Task: estimate the HSE06 result for Ba3VO5 (P4/ncc).
Answer: size of the largest magnetic moment inside any vanadium atomic sphere 0.72 Bohr magnetons